First-principles data

MgCr3VS8 (space group R3m); r2SCAN; volume: 18.8 Å³ per atom
Ca2MgO3 (space group P-3m1); HSE06; calculated band gap: 5.73 eV
Sr4RhSbO8 (space group Cmmm), NSP calculation; r2SCAN; density: 5.90 g/cm³; cohesive energy: 5.12 eV/atom
ScMo2O6 (space group P21/c), (010) surface; r2SCAN; work function: 5.48 eV
Fe9Ti3O16 (space group P-1); r2SCAN+U; largest atomic moment: 3.75 μB; magnetisation: 0.08 T; lead of parallel spins over the best other order: -76 meV per magnetic atom
Bi2SnSe4 (space group R-3m); HSE06; calculated band gap: 0.74 eV
LaMn2GeN (space group Cmcm); r2SCAN; shear modulus: 67 GPa; Young's modulus: 163 GPa
TeBr (space group C2/m); HSE06; calculated least direct gap: 1.56 eV
Th2N2Te (space group I4/mmm); HSE06; calculated least direct gap: 2.38 eV; calculated band gap with spin-orbit coupling: 1.94 eV
Ti3SbN (space group Pm-3m); r2SCAN; bulk modulus: 155 GPa
Al5P3Se3 (space group Pmm2); r2SCAN+rVV10; bulk modulus: 63 GPa
Ta3GaSi (space group Pmc2_1); the RPA on formation and cohesion (on r2SCAN's orbitals); formation energy by the RPA: -0.475 eV per atom; cohesive energy by the RPA: 6.76 eV per atom